Relaxed structures from a DFT study of Ti on Mg's site next to a vacancy of Mg in MgO (Fm-3m)

They can include metastable forms, forms that only their symmetry keeps from distorting, and reference structures, such as a clean host or a free molecule. Many lattices were held, and may come from another functional. Learned potentials proposed many of the starting structures, and made any amorphous part.

A supercell with the defect (78 Mg, 80 O and 1 Ti atoms, charge -2, net moment 2 μB), relaxed in HSE06:
159
Lattice="4.2038 8.4076 -8.4076 8.4076 8.4076 4.2038 8.4076 -8.4076 4.2038" pbc="T T T"
Mg 4.202 8.338 -8.338
O 6.448 6.303 -6.304
Mg 6.24 8.339 -6.305
Mg 8.403 10.501 -6.306
Mg 4.199 4.265 -4.255
Mg 6.236 6.302 -4.27
O 10.511 12.612 -4.3
O 8.409 2.102 -4.204
Mg 10.519 2.093 -4.196
O 6.31 4.201 -4.199
Mg 8.4 4.212 -4.212
O 10.51 4.206 -4.202
O 8.427 6.306 -4.189
Mg 10.509 6.306 -4.204
O 12.607 6.307 -4.199
O 6.305 8.408 -4.204
Mg 8.398 8.399 -4.217
O 10.513 8.405 -4.207
O 8.409 10.51 -4.205
Mg 10.52 10.523 -4.208
Mg 12.61 12.673 -4.152
O 4.201 6.304 -4.063
Mg 6.3 0.008 -2.102
O 8.384 0.018 -2.104
Mg 10.573 -0.048 -2.103
O 12.61 0.141 -2.102
O 2.102 2.094 -2.089
Mg 4.199 2.109 -2.103
O 6.304 2.104 -2.102
Mg 8.412 2.095 -2.106
O 10.496 2.121 -2.103
Mg 12.613 2.119 -2.102
O 14.727 2.119 -2.102
O 4.209 4.19 -2.071
Mg 6.295 4.212 -2.11
O 8.405 4.204 -2.103
Mg 10.503 4.203 -2.104
O 12.611 4.214 -2.103
Mg 14.72 4.203 -2.102
O 6.317 6.307 -2.085
Mg 8.394 6.306 -2.114
O 10.512 6.306 -2.1
Mg 12.612 6.306 -2.102
O 14.712 6.307 -2.105
O 8.402 8.407 -2.104
Mg 10.503 8.402 -2.106
O 12.613 8.396 -2.102
Mg 14.723 8.406 -2.099
Mg 8.401 10.504 -2.108
O 10.495 10.466 -2.104
Mg 12.628 10.478 -2.103
O 14.732 10.486 -2.101
Mg 16.812 10.516 -2.098
O 12.652 12.461 -2.102
Ti 10.57 12.671 -2.103
Mg 14.666 12.675 -2.1
Mg 10.573 -2.104 -0.053
Mg 12.61 -0.068 -0.068
Mg 6.305 -2.103 0.001
O 8.39 -2.103 0.01
O 2.101 -0.004 0.003
Mg 4.192 -0.011 0.012
O 6.306 0 -0.003
Mg 8.419 -0.008 -0.011
O 10.508 0.005 0.003
Mg 2.091 2.088 0.012
O 4.204 2.096 0.002
Mg 6.307 2.098 -0.003
O 8.41 2.098 -0.005
Mg 10.519 2.094 -0.007
O 12.611 2.122 0.012
Mg 14.703 2.092 -0.012
Mg 4.205 4.198 0.004
O 6.309 4.201 -0.003
Mg 8.411 4.198 -0.006
O 10.513 4.206 -0.006
Mg 12.61 4.203 0.004
O 14.71 4.206 -0.004
Mg 16.831 4.211 -0.004
Mg 6.307 6.31 -0.004
O 8.413 6.307 -0.011
Mg 10.511 6.306 0
O 12.614 6.306 -0.003
Mg 14.713 6.305 -0.003
O 16.798 6.305 -0.015
Mg 8.409 8.413 -0.002
O 10.51 8.405 -0.002
Mg 12.608 8.408 0.008
O 14.71 8.405 0
Mg 16.826 8.401 0.008
O 18.916 8.411 -0.004
Mg 10.519 10.524 0.004
O 12.611 10.491 0.014
Mg 14.706 10.519 -0.007
O 10.513 -4.203 0.094
Mg 18.981 6.304 0.05
Mg 6.308 -4.209 2.103
O 8.401 -4.204 2.109
Mg 10.52 -4.197 2.116
Mg 4.221 -2.101 2.104
O 6.313 -2.102 2.105
Mg 8.419 -2.102 2.092
O 10.494 -2.093 2.132
Mg 12.608 -2.102 2.121
O 4.223 0.012 2.103
Mg 6.309 0.005 2.098
O 8.409 0 2.098
Mg 10.52 -0.006 2.094
O 12.61 0.014 2.121
Mg 14.699 -0.01 2.09
O 6.309 2.097 2.09
Mg 8.412 2.11 2.103
O 10.511 2.102 2.102
Mg 12.608 2.093 2.094
O 14.711 2.098 2.1
O 4.201 4.204 2.091
Mg 6.319 4.213 2.087
O 8.419 4.19 2.071
Mg 10.502 4.212 2.108
O 12.612 4.204 2.103
Mg 14.705 4.198 2.101
O 16.772 4.189 2.099
O 6.295 6.314 2.071
Mg 8.41 6.305 2.082
O 10.525 6.306 2.083
Mg 12.6 6.306 2.115
O 14.705 6.307 2.097
Mg 16.784 6.322 2.099
O 18.768 6.346 2.102
O 8.409 8.422 2.082
Mg 10.498 8.399 2.115
O 12.61 8.407 2.106
O 8.406 6.303 4.062
O 8.407 -6.288 4.193
Mg 8.407 -4.205 4.2
O 10.507 -4.201 4.21
Mg 10.509 -2.098 4.206
O 12.608 -2.099 4.211
Mg 8.409 0 4.195
O 10.509 0.001 4.209
Mg 12.613 0.008 4.206
O 14.715 0.007 4.2
O 8.408 2.084 4.191
Mg 10.502 2.113 4.211
O 12.613 2.106 4.204
Mg 14.714 2.103 4.204
O 16.818 2.108 4.201
O 10.514 4.202 4.2
Mg 12.602 4.212 4.214
O 14.713 4.201 4.205
Mg 16.831 4.212 4.204
O 12.63 6.304 4.192
Mg 10.442 6.303 4.272
Mg 12.626 -2.102 6.311
O 12.616 0 6.306
Mg 14.727 -0.007 6.313
O 14.715 2.099 6.305
Mg 16.82 2.094 6.316
O 12.631 4.19 6.308
